[r2SCAN] Zr2Nb2Mn3Fe3Si2 (space group P-6m2), (20-23) surface: specific surface energy = 2.36 J/m^2
[r2SCAN] Sn6AgPt3(110) slab (space group I4/mmm): specific surface energy = 0.61 J/m^2